Simulation summary

r2SCAN+rVV10 predicts that CrBi3Se6S2 (C2/m) has a V/N of 25 Å3/atom.
PET-OMat-S (machine-learned potential) gives Co6PtPd (Fm-3m) a speed of sound (longitudinal, polycrystalline) of 5.000 km s⁻¹, a transverse acoustic velocity v_T in polycrystalline form of 2.885 km s⁻¹ and a Debye temperature from elastic constants of 414.8 K.